Compound; Space group; System; Theory; Remark; Magnetization M [Bohr magnetons per atom]
Mn₂Cu₅Ni₅; Pmm2; 1/1 SL; LDA; not the ground state; 0.72